Simulation summary

We ran PBEsol on MoSiC2 (space group P3m1) (at 8 GPa) and found that its mean atomic volume is 11.0 Å3/atom. When CuZnS2 (space group P3m1) (+2% isotropic strain within the (0001) plane) is calculated with PET-MAD-S 1.6 (machine-learned potential), the mean atomic volume is 18.9 Å3/atom.